First-principles data

Q: What does r²SCAN give for Nb14PdPt (Cmmm)?
A: The 4d orbital population per Nb atom (occupied states) is 4.2, the niobium 4d band centre (filled states only, Fermi level at zero) is -1.84 eV, the 4d orbital population per Pd atom (occupied states) is 9.1, the palladium 4d band centre (filled states only, Fermi level at zero) is -3.99 eV, the 5d orbital population per Pt atom (occupied states) is 8.7 and the platinum 5d band centre (filled states only, Fermi level at zero) is -4.35 eV.